Computed values

Formula, Space group, System, Theory, Remark, Result
CaS₂, I4/mcm, -, PBEsol, -, direction-averaged n(0) 2.564
Tl2HSBr, P4mm, on the lattice of Tl2HSI, LDA, doubtful, direction-averaged n(0) 2.549
AlNaSe₂, R3m, -, PBEsol, -, direction-averaged n(0) 2.552; signed birefringence (nε − nω) -0.360
Sc2YAlO6, R-3, -, PBEsol, -, direction-averaged n(0) 2.065; signed birefringence (nε − nω) -0.228